Calculated properties

a (10-10)-oriented ErRhSn surface in P-62m (terminated by half a layer of ErRhSn, with Sn beneath) was studied in r2SCAN, where its change in distance of the outermost Rh atoms from the slab midplane on relaxation equals -0.26 Å, its change in distance of the outermost Er atoms from the slab midplane on relaxation equals -0.38 Å and its change in distance of the outermost Sn atoms from the slab midplane on relaxation equals 0.07 Å. a (111)-oriented In3Ru surface in P4_2/mnm (terminated by half a layer of In, with In beneath) was studied in r2SCAN, where its direction-averaged surface stress (tensile positive) equals 1.6 N/m. Li at an interstitial site (Li_i) in orthorhombic-I zirconium dioxide was studied in r2SCAN with HSE06 band edges (remark: further charges may be stable), where its no. of unpaired electrons for defect charge +1 equals 0.00 and its no. of unpaired electrons for defect charge 0 equals 1. Within r2SCAN with HSE06 band edges, a La-for-Ca substitution (LaCa) in AgBiCa2S4 in Fmm2 (at the chemical potential limit most favorable to the defect) is found to have a formation energy (EF = Eg/2) of 0.48 eV. Within r2SCAN, a neutral Sr vacancy defect (VSr) in Ruddlesden–Popper O7Sr3Ti2 in I4/mmm (lattice site 4e, (x, y, z) = (0, 0, 0.18), at the Sr-rich chemical potential) is found to have a defect formation energy of 8.72 eV. Interstitial Si in Ge2SiS4 in P21/c was studied in r2SCAN+rVV10 with HSE06 band edges (remark: further charges may be stable), where its PL FWHM (300 K, hole capture, initial charge -2) equals 0.34 eV. Within r2SCAN+rVV10 with HSE06 band edges, a Sb-for-Se substitution (SbSe) in AsBaSe3 in P2_1/c (site multiplicity 4, Wyckoff letter e, coordinates 0.36 0.5 0.27) (remark: further charges may be stable) is found to have a no. of unpaired electrons for defect charge +3 of 0.00, a no. of unpaired electrons for defect charge +2 of 1, a no. of unpaired electrons for defect charge 0 of 1 and a no. of unpaired electrons for defect charge -1 of 0.00. Within r2SCAN, a disordered solid solution of Ca3Ge0.619Sn0.381O in Pm-3m is found to have a ΔE_mix of 2.7 meV atom⁻¹, a regular-solution coefficient of the mixing energy of 0.058 eV per shared site, a ρ of 3.51 g/cm3 and a relative excess volume V^E/V_Vegard of 0.0 %. Within r2SCAN, a (10-1)-oriented O6Sc3Y surface in P2_1/m (ScO-terminated, with O beneath, from the bulk band edges) is found to have an E_vac − E_CBM of 3.76 eV. a (011)-oriented GeO6Se2 surface in P2_1/c (O-terminated, with Se and O beneath) was studied in r2SCAN, where its change in distance of the outermost O atoms from the slab midplane on relaxation equals -1.67 Å. Within r2SCAN+rVV10 with HSE06 band edges, Se on Sn's site in 1T-SnSe2 in P-3m1 (in the growth that favours it most) (remark: further charges may be stable) is found to have an E_form at the VBM (q = 0) of 0.51 eV. a (10-2)-oriented BiMgO5V surface in P2_1/c (O-terminated, with BiO, O, V, Mg and O beneath, from the bulk band edges) was studied in r2SCAN, where its ionization potential equals 7.32 eV. Within r2SCAN, a (105)-oriented Cu6S4Tl surface in I4/mmm (Cu-terminated, with Cu, Cu and S beneath) is found to have a direction-averaged surface stress (tensile positive) of 0.0 N/m. Within HSE06, the O self-interstitial (O_i) in potassium beryllium phosphate in Pna2_1 is found to have a transition level ε(+1/0) measured from the VBM of 1.31 eV, a transition level ε(+1/0) measured down from the CBM of 5.90 eV, a transition level ε(0/-1) measured from the VBM of 3.58 eV, a transition level ε(0/-1) measured down from the CBM of 3.63 eV, a transition level ε(-1/-2) measured from the VBM of 4.39 eV and a transition level ε(-1/-2) measured down from the CBM of 2.82 eV. Within HSE06, a F-for-Te substitution (FTe) in Ba5SnTe6 in C2/m (8j site at (0.24, 0.34, 0.74)) is found to have a transition level ε(+1/0) measured from the VBM of 2.09 eV, a transition level ε(+1/0) measured down from the CBM of 0.21 eV, a transition level ε(0/-1) measured from the VBM of 2.18 eV and a transition level ε(0/-1) measured down from the CBM of 0.12 eV. An Ag antisite on the In site (AgIn) in AgGeInTe4 in I-4 (at the chemical potential limit most favorable to the defect) was studied in r2SCAN+rVV10 with HSE06 band edges (remark: further charges may be stable), where its formation energy (EF = Eg/2) equals 0.44 eV. A neutral B vacancy defect (VB) in B2BaF2O6Zn3 in P-3 (μ_B at the B-rich limit) was studied in r2SCAN, where its formation energy of the unrelaxed defect equals 11.07 eV and its total moment difference (final − initial) equals 1 μB. Within r2SCAN with HSE06 band edges, Mn at an interstitial site (Mn_i) in anatase titania (remark: further charges may be stable) is found to have a transition level ε(+6/+5) measured from the VBM of 0.41 eV, a transition level ε(+6/+5) measured down from the CBM of 3.22 eV, a transition level ε(+5/+4) measured from the VBM of 1.03 eV, a transition level ε(+5/+4) measured down from the CBM of 2.60 eV, a transition level ε(+4/+3) measured from the VBM of 1.63 eV and a transition level ε(+4/+3) measured down from the CBM of 2.01 eV. Li on Hg's site in MgHgSe2 in P-4m2 was studied in HSE06, where its transition level ε(+1/-1) measured from the VBM equals 0.38 eV and its transition level ε(+1/-1) measured down from the CBM equals 1.14 eV. Mg on Sc's site in KScO2 in R-3m was studied in r2SCAN with HSE06 band edges (remark: further charges may be stable), where its PL FWHM (300 K, electron capture, initial charge 0) equals 0.68 eV. Within r2SCAN+rVV10 with HSE06 band edges, a S antisite on the Sb site (SSb) in CdGaSSb in R3m (at the chemical potential limit most favorable to the defect) is found to have an E_form at the VBM (q = +1) of 0.26 eV and an E_form at the VBM (q = 0) of 1.16 eV. a (001)-oriented BaP4Te2 surface in Pnma (P-terminated, with P and BaTe beneath, from the bulk band edges) was studied in r2SCAN+rVV10, where its ionization potential equals 5.06 eV. Within HSE06, a (0001)-oriented Ba2Mn2OSb2 surface in P6_3/mmc (BaO-terminated, with Mn beneath, from the bulk band edges) is found to have an E_vac − E_CBM of 0.71 eV. Within HSE06, Bi2PbPo4 in R-3m is found to have a computed electronic band gap of a single layer of 0.82 eV.